Simulation summary

HSE06 run on (001) SnCa2Ba surface (space group Cmcm, #63), thickness t = 4.5 Å finished: calculated bandgap = 0.0 eV
r²SCAN run on CrNi5 (space group P-62m), (10-10) surface, 3.7 Å film finished: calculated bandgap = 0.0 eV
HSE06 run on (11-20) MnKSbI6 surface (space group P312, #149), thickness t = 3.8 Å (remark: doubtful: a label or description may not fit the structure that was computed) finished: calculated bandgap = 2.4 eV
HSE06 run on SnS2 (space group I-42d) finished: calculated bandgap = 3.1 eV [experiment: SnS2 (2H, P-3m1): band gap = 2.2 eV (indirect)]
HSE06 run on Cr2W8NbTi3Ta2 (space group Pm, #6) finished: calculated bandgap = 0.0 eV
HSE06 run on ScLaO2Se (space group Cmcm, #63) finished: calculated bandgap = 3.1 eV
PBEsol run on InTi4C2P (space group P-6m2, #187) finished: calculated bandgap = 0.0 eV
TPSSh run on NiPt2Ti3Ge3 (space group Imm2, #44) finished: calculated bandgap = 1.1 eV
rev-vdW-DF2 run on ScZrIn (space group P63/mmc), (10-10) surface, 17.3 Å film finished: calculated bandgap = 0.0 eV
HSE06+D3(BJ) run on VHgO3 (space group P-1, #2), 2D slab, 2 layers thick finished: calculated bandgap = 3.1 eV
optB88-vdW run on Sn2Hg3Rb2S8 (space group P-1, #2) finished: calculated bandgap = 1.4 eV [experiment: Sn2Hg3Rb2S8 (monoclinic): band gap = 2.4 eV]
HISS run on (11-20) Ni2BaSi surface (space group R-3m, #166), thickness t = 12.0 Å finished: calculated bandgap = 0.0 eV